Calculated properties

## wurtzite-structure AlN with 33.3% of its cation sites occupied by Lu, (0001) film, -3% biaxial strain, one Al$_{32}$Lu$_{16}$N$_{48}$ SQS
PBEsol results
remark: not checked against measurements
longitudinal bulk acoustic wave velocity along the c axis, open circuit: 6.78 km s⁻¹

## wurtzite GaN with Li on 12.5% of the cation sites and Si on 25% of the cation sites, stress-free, one quasi-random Ga30Si12Li6N48 cell
r2SCAN+rVV10 results
remark: not checked against measurements
longitudinal bulk acoustic wave velocity along the c axis, open circuit: 8.66 km s⁻¹

## wurtzite Al$_{0.67}$Sc$_{0.33}$N co-doped with Mg (4.17% of cation sites) and Ti (4.17% of cation sites), fully relaxed, single Al$_{28}$Sc$_{16}$Ti$_2$Mg$_2$N$_{48}$ SQS
r²SCAN results
longitudinal bulk acoustic wave velocity along the c axis, open circuit: 8.55 km s⁻¹

## Ca,O-codoped wurtzite AlN with 4.17% of the cation sites occupied by Ca and 4.17% of the anion sites by O, fully relaxed, single Al$_{46}$Ca$_2$N$_{46}$O$_2$ SQS
r2SCAN+rVV10 results
longitudinal bulk acoustic wave velocity along the c axis, open circuit: 10.76 km s⁻¹

## wurtzite-structure AlN with 8.33% of its cation sites occupied by In, (0001) film, -1% biaxial strain, one Al$_{44}$In$_4$N$_{48}$ SQS
r2SCAN+rVV10 results
remark: not checked against measurements
longitudinal bulk acoustic wave velocity along the c axis, open circuit: 10.52 km s⁻¹

## wz-GaN with Ge and compensating vacancies on 6.25% and 2.08% of the cation lattice sites, respectively, fully relaxed, single Ga$_{44}$Ge$_3$N$_{48}$ SQS
PBEsol results
remark: not checked against measurements
longitudinal bulk acoustic wave velocity along the c axis, open circuit: 7.84 km s⁻¹

## wurtzite AlN co-doped with Mg (8.33% of cation sites) and Ti (8.33% of cation sites), (0001) film, 0% biaxial strain, one Al$_{40}$Mg$_4$Ti$_4$N$_{48}$ SQS
PBEsol results
remark: not checked against measurements
longitudinal bulk acoustic wave velocity along the c axis, open circuit: 9.87 km s⁻¹

## hexagonal wurtzite Al$_{0.75}$Sc$_{0.25}$N with 4.17% anion-site P doping, fully relaxed, single Al$_{36}$Sc$_{12}$P$_2$N$_{46}$ SQS
LDA results
longitudinal bulk acoustic wave velocity along the c axis, open circuit: 9.24 km s⁻¹

## wurtzite AlN co-doped with In (4.17% of cation sites) and Lu (4.17% of cation sites), fully relaxed, single Al$_{44}$In$_2$Lu$_2$N$_{48}$ SQS
LDA results
longitudinal bulk acoustic wave velocity along the c axis, open circuit: 9.66 km s⁻¹

## wurtzite-structure GaN with 33.3% of its cation sites occupied by Lu, (0001) film, -1% biaxial strain, one Ga$_{32}$Lu$_{16}$N$_{48}$ SQS
PBEsol results
remark: not checked against measurements
longitudinal bulk acoustic wave velocity along the c axis, open circuit: 5.66 km s⁻¹

## wurtzite ZnO co-doped with Li (25% of cation sites) and Al (25% of cation sites), fully relaxed, single Zn$_{24}$Li$_{12}$Al$_{12}$O$_{48}$ SQS
PBEsol results
remark: not checked against measurements
longitudinal bulk acoustic wave velocity along the c axis, open circuit: 6.62 km s⁻¹

## wurtzite-structure GaN with 16.7% of its cation sites occupied by In, (0001) film, -3% biaxial strain, one Ga$_{40}$In$_8$N$_{48}$ SQS
LDA results
remark: not checked against measurements
longitudinal bulk acoustic wave velocity along the c axis, open circuit: 8.03 km s⁻¹

## wurtzite AlN co-doped with B (8.33% of cation sites) and La (8.33% of cation sites), fully relaxed, single Al$_{40}$B$_4$La$_4$N$_{48}$ SQS
PBEsol results
longitudinal bulk acoustic wave velocity along the c axis, open circuit: 9.40 km s⁻¹

## wurtzite-structure ZnO with 8.33% of its cation sites occupied by Sr, fully relaxed, single Zn$_{44}$Sr$_4$O$_{48}$ SQS
PBEsol results
remark: not checked against measurements
longitudinal bulk acoustic wave velocity along the c axis, open circuit: 6.02 km s⁻¹

## wurtzite AlN with Zn on 16.7% of the cation sites and Zr on 16.7% of the cation sites, (0001) film at -1% biaxial strain, one quasi-random Al32Zn8Zr8N48 cell
PBEsol results
remark: not checked against measurements
longitudinal bulk acoustic wave velocity along the c axis, open circuit: 8.31 km s⁻¹

## wurtzite Al$_{0.67}$Sc$_{0.33}$N with substitutional Ca on 6.25% of cations, charge-compensated by N vacancies on 2.08% of the N sublattice, fully relaxed, single Al$_{29}$Sc$_{16}$Ca$_3$N$_{47}$ SQS
LDA results
longitudinal bulk acoustic wave velocity along the c axis, open circuit: 8.44 km s⁻¹

## wurtzite GaN with Zn on 16.7% of the cation sites and Hf on 16.7% of the cation sites, stress-free, one quasi-random Ga32Zn8Hf8N48 cell
r²SCAN results
remark: not checked against measurements
longitudinal bulk acoustic wave velocity along the c axis, open circuit: 6.48 km s⁻¹

## wurtzite-structure ZnO with 8.33% of its cation sites occupied by Be, (0001) film, +2% biaxial strain, one Zn$_{44}$Be$_4$O$_{48}$ SQS
r2SCAN+rVV10 results
remark: not checked against measurements
longitudinal bulk acoustic wave velocity along the c axis, open circuit: 6.33 km s⁻¹

## wurtzite ZnO co-doped with Li (4.17% of cation sites) and In (4.17% of cation sites), fully relaxed, single Zn$_{44}$Li$_2$In$_2$O$_{48}$ SQS
PBEsol results
remark: not checked against measurements
longitudinal bulk acoustic wave velocity along the c axis, open circuit: 6.17 km s⁻¹

## wurtzite-structure GaN with 16.7% of its cation sites occupied by Y, fully relaxed, single Ga$_{40}$Y$_8$N$_{48}$ SQS
PBEsol results
remark: not checked against measurements
longitudinal bulk acoustic wave velocity along the c axis, open circuit: 6.93 km s⁻¹

## Zn,O-codoped wurtzite GaN with 2.08% of the cation sites occupied by Zn and 2.08% of the anion sites by O, fully relaxed, single Ga$_{47}$ZnN$_{47}$O SQS
LDA results
remark: not checked against measurements
longitudinal bulk acoustic wave velocity along the c axis, open circuit: 8.09 km s⁻¹

## wurtzite ZnO co-doped with Na (25% of cation sites) and Ga (25% of cation sites), fully relaxed, single Zn$_{24}$Na$_{12}$Ga$_{12}$O$_{48}$ SQS
HSE06 results
remark: not checked against measurements
longitudinal bulk acoustic wave velocity along the c axis, open circuit: 5.95 km s⁻¹

## wurtzite-structure AlN with 8.33% of its cation sites occupied by B, (0001) film, -3% biaxial strain, one Al$_{44}$B$_4$N$_{48}$ SQS
LDA results
remark: not checked against measurements
longitudinal bulk acoustic wave velocity along the c axis, open circuit: 11.71 km s⁻¹

## wurtzite-structure Al$_{0.83}$Sc$_{0.17}$N with 4.17% of its cation sites occupied by Y, fully relaxed, single Al$_{38}$Sc$_8$Y$_2$N$_{48}$ SQS
HSE06 results
longitudinal bulk acoustic wave velocity along the c axis, open circuit: 9.49 km s⁻¹